AuNbGe [Pnma] by r2SCAN => density 11.73 g/cm3, decomposition energy ΔEd (compound minus competing phases) 177 meV per atom, atomization energy per atom 4.71 eV per atom, total DOS at the Fermi energy 0.18 per eV per atom
Cr2CsAs2 [I4/mmm] by r2SCAN => density 4.68 g/cm3, decomposition energy ΔEd (compound minus competing phases) -52 meV per atom, atomization energy per atom 3.16 eV per atom, total DOS at the Fermi energy 0.34 per eV per atom